Na2GeBr3Cl (No. 38)
functional: r2SCAN
mean atomic volume: 28.6 Å³ per atom

InBNP (R3m), at 5 GPa
functional: HSE06
mean atomic volume: 13.3 Å³ per atom